Calculated properties

We ran PBEsol on r2SCAN+rVV10 geometries on perovskite BaTiO3 ((001) film at +1% biaxial strain, space group Amm2, pseudocubic axes a ≤ b) (remark: not checked against measurements) and found that its mean Born dynamical charge of oxygen in the a direction is -2.87 e, its mean Born effective charge Z*$_{bb}$ of O is -2.87 e and its average Born effective charge of O along the c axis is -3.20 e.
We ran r2SCAN-D4/SMD//B3LYP-D4 on the aqueous cleavage of the Si-O bond of Si(OH)F2-OSi(OH)3 (a cluster model of SiO2) by HF with H3O⁺ (3 further explicit waters, etchant at 1 mol/L, its parts already together, associative path) (remark: this method missed its lab check) and found that its ΔG$_{RC}$ relative to isolated reactants (T = 25 °C) is 12.0 kJ mol⁻¹, its free energy of the Si–F bond-forming transition state TS1 relative to the isolated reactants at 25 °C is 33.8 kJ mol⁻¹, its ΔG of the first intermediate (adduct) vs. separated reactants at 25 °C is 11.2 kJ mol⁻¹, its Gibbs energy ΔG of transition state 2 (transfer of hydrogen) relative to the infinitely separated reactants at 25 °C is 31.7 kJ mol⁻¹, its ΔG(separated reactants → adduct Int2) at 25 °C is 29.7 kJ mol⁻¹ and its ΔG‡ for Si-O bond cleavage via TS3 measured from the separated reactants at 25 °C is 38.7 kJ mol⁻¹.
We ran ωB97M-V without VV10//ωB97X-D3(BJ) on gaseous AlMe2(vinyl) (name: dimethyl(vinyl)aluminium) and found that its μ is 0.04 D.
When an O vacancy with added F near the interface of amorphous HfO2 on amorphous InGa3Zn2O8 (0.1 Å into the amorphous HfO2 from interface 2) is calculated with r2SCAN (remark: one site in one model; the defect moves or rebonds away from this site; a lower structure may be missing; not checked against measurements), the E$_{bind}$ of F (isolated-atom reference, positive = stable against loss of the atom), E$_F$ at the amorphous InGa$_3$Zn$_2$O$_8$ VBM is 2.59 eV, the binding energy E$_b$ referenced to an isolated F atom, positive for a bound state, for the Fermi level at the middle of the amorphous InGa$_3$Zn$_2$O$_8$ band gap is 3.45 eV and the binding energy with respect to atomic F (positive = exothermic binding) at E$_F$ = E$_C$ of amorphous InGa$_3$Zn$_2$O$_8$ is 4.30 eV.
When interstitial Mg in diamond cubic Si (Fd$\bar{3}$m, #227) (in its lowest form at each charge) is calculated with HSE06, the Ω$_{rel}$ for q = +2 with E$_F$ at the valence-band maximum is 13.8 Å3, the relaxation volume in charge state +2 with the Fermi level at the conduction band minimum is 8.1 Å3, the strain derivative of the defect formation energy, dE_f/dε, for biaxial tension in the (001) plane, q = +2, E$_F$ at the VBM is -106 meV/% and the formation energy strain slope, uniaxial tension ∥ [110], q = +2, E$_F$ − E$_{VBM}$ = 0 is -50 meV/%.
When Nb on Zr's site in Pb2ZrTiO6 (R3m) is calculated with DD-RSH-CAM (remark: this method missed its lab check), the maximum stable charge state is 1 e.
When an In atom (bonded to 4 O and 1 H; to 5 O without the defect; 1.86 Å from the defect) at an O vacancy holding one H (charge +1; as H on metal; the missing O was bonded to 1 In and 2 Zn; nearest metals In at 1.9 Å, Zn at 2.2 Å, Zn at 2.3 Å, Zn at 3.3 Å and In at 4.1 Å) in underdense amorphous InGaZnO$_4$ of density 5.24 g/cm³ is calculated with r2SCAN (remark: not checked against measurements; a learned potential made the glass; includes a lasting rearrangement of the glass; without the cell's charged background, about 0.2 eV higher per unit of positive charge; with the core hole its sign may differ), the initial-state In 1s core-level shift (CLS) from the mean In binding energy in the defect-free film is 0.64 eV and the In 1s BE shift (initial state only, same atom, defective minus pristine) is 0.57 eV.
We ran r2SCAN+rVV10 on the etch step *OH + *OH → *O + H2O(g) (H2O forming from OH and a neighbouring OH; once the site has reacted with 2 HBr) on clean ($\bar{1}$11)-oriented slab of monoclinic ZrO$_2$ (1.33 nm² cell) (remark: the initial surface may have a lower form; the saddle covers only a later part of the step) and found that its zero-point-energy contribution to the activation barrier is -0.11 eV.
When the gas-phase reaction Hf(OEt)4 + H2S → Hf(OEt)3(SH) + EtOH is calculated with ωB97M-V//PBE0-D3(BJ) (remark: not checked against measurements; the saddle lies below the separated products; the barrier from the reactants' complex may be much higher), the Δ‡H (one step, 298 K, from separated reactants) is 10.2 kJ mol⁻¹, the single-step Gibbs energy of the transition state relative to separated reactants at 298 K and 1 bar is 64 kJ mol⁻¹, the single-step Gibbs energy of the transition state relative to separated reactants at 500 K and 1 bar is 100 kJ mol⁻¹ and the single-step Gibbs energy of the transition state relative to separated reactants at 700 K and 1 bar is 135 kJ mol⁻¹.
We ran r2SCAN on HSE06 geometries on the vacancy-N pair (V$_{\mathrm{O}}$–N$_{\mathrm{O}}$) in rutile SnO$_2$ (charge +2, spin 1/2, about C2v symmetry, nucleus: Sn with 4 O at 1.96 to 2.04 Å and 1 N at 2.07 Å, 2.07 Å from the atom with the most spin, mean of 2 alike) and found that its net spin within the atom's Voronoi cell is -0.012 electrons.
When (cyclopentadienyl)tris(dimethylamido)hafnium adsorbed on a full inhibitor layer of 2,2,6,6-tetramethyl-3,5-heptanedione (enol) (bound by Hthd + NH2* → C11H19O2* + NH3; 1.7 per nm²) on amorphous Si3N4 with 4.3 NH2 and 4.3 NH per nm² (1.16 nm² cell) is calculated with transition-state theory on HSE06-D3(BJ)//r2SCAN+rVV10 (remark: not checked against measurements; one patch of a glass that a learned potential made; the slab has a lower form; with estimated vibrations), the lg(k$_{des}$/s⁻¹), molecular desorption, T = 150 °C is 11.5 and the lg(k$_{des}$/s⁻¹), molecular desorption, T = 250 °C is 13.0.
When atomic H adsorbed on α-cristobalite SiO2(101) with 4.9 Si-H per nm² (coverage 0.61 per nm²) is calculated with HSE06-D3//r2SCAN+rVV10 (remark: not checked against measurements; at best metastable, as a reacted form is lower in r2SCAN+rVV10), the E$_{ad}$ (negative values indicate attraction to the surface) is -0.04 eV and the ΔE$_{ads}$ relative to ½ H$_2$(g) is 2.23 eV.